DFT results

formula & symmetry & case & theory & computed max. energy gap near E_F [eV] & computed gap between the highest occupied and lowest unoccupied levels [eV] & experiment \\
\hline
2H-tungsten diselenide & P6_3/mmc, #194 & - & mTASK & 1.502 & 1.502 & band gap 1.16 eV (single crystal, indirect, photocurrent spectroscopy) \\
Sr3Al2Hf3O12 (strontium aluminum hafnium oxide) & R3, #146 & neutral aluminum vacancy (VAl) (site 1 of 2), 40-atom supercell & DFT-PBEsol & 3.853 & 0.000 & - \\